Formula	Symmetry	Case	Method	Remark	Result	experimental value
GaBeCuSe3(001)	P21	-	r2SCAN+rVV10	-	γ_surf 0.54 J/m^2	-
AlScY2O6	P21/c	-	DFT (r2SCAN)	-	EST (hole) 0.45 eV; hole polaron level above the VBM 1.52 eV	-
Ni5CuLa12O24	P-1	-	r2SCAN+U	-	G 69 GPa; tensile modulus 177 GPa	-
AsTe3	P-1	-	r2SCAN+rVV10	-	ΔEf 0.06 eV atom⁻¹	-
Ir4GaZnTe4	P-3m1	-	DFT (r2SCAN)	-	calculated Eg 0.00 eV	-
MgY2GeO6	P21/c	-	G0W0@r2SCAN	-	calculated Eg (G0W0) 7.52 eV	-
Ir5Si4	P-1	-	DFT (r2SCAN)	-	ρ 13.54 g/cc; cohesive energy (E_coh) 6.59 eV atom⁻¹; total DOS at the Fermi energy 0.289 per eV per atom	-
NiMgLi2As2(110)	I-42d	-	PET-MAD, on structures that it relaxed and DFT didn't	on (110), next to As and Ni	MLIP energy of adjacent coadsorbed H2 fragments (MLIP-relaxed structures) 0.39 eV	-
Al2Fe6Zr3Hf	P3m1	-	DFT (r2SCAN)	-	ΔEf -0.32 eV atom⁻¹	-
Al6Be2Ru3Hf(20-21)	P6/mmm	-	DFT (r2SCAN)	-	WF 4.59 eV	-
Zn2Ti3O8	R-3m	-	NEVPT2	-	d–d excitation energy to the ³T_2(F) state of nickel(II) 1.34 eV; ³T1(F) crystal-field transition energy of divalent nickel 2.22 eV; energy of the ³T_1(³P) absorption band of Ni²⁺ 3.76 eV	-
Ti10Ge3Si3	P-62m	-	DFT (r2SCAN)	-	G 96 GPa; tensile modulus 235 GPa	-
barium hexafluorosilicate (BaSiF6)	R-3m	-	DFT (r2SCAN)	-	ΔEf -3.84 eV atom⁻¹	formation enthalpy = -2894 kJ/mol (298 K)
Na2B4N5H	Pnma	-	DFT (r2SCAN)	-	G 37 GPa; tensile modulus 94 GPa	-
Zn12Sr(110)	Fm-3c	-	DFT (r2SCAN)	-	γ_surf 1.15 J/m^2	-
CaSn(BO3)2	R-3	neutral O vacancy, O-rich	DFT (r2SCAN)	-	ΔEf 5.52 eV	-
tetragonal strontium magnesium tungstate(101)	-	-	r2SCAN+rVV10	-	γ_surf 1.58 J/m^2	-
Al16Zn8Li16Se37S2	P1	-	r2SCAN+rVV10	-	cell volume per atom 22.6 Å^3/atom	-
Cu4S3	P63/m	(10-10) surface	DFT (r2SCAN)	-	γ_surf 0.37 J/m^2	-
Sb4Se3S3	Pmc21	-	r2SCAN+rVV10	-	cell volume per atom 25.9 Å^3/atom	-
BaCa2O6	C2/c	-	DFT (r2SCAN)	-	ΔEf -2.10 eV atom⁻¹	-
BiAsTe3	C2/m	-	r2SCAN+U+rVV10	-	bulk modulus 26 GPa	-
Sc7HfV7O29(CO3)	Cm	-	hybrid DFT (HSE06)	-	calculated Eg 4.06 eV	-
RuGa7Si8O28	P1	-	DFT (r2SCAN)	-	ρ 4.30 g/cc; cohesive energy (E_coh) 5.70 eV atom⁻¹	-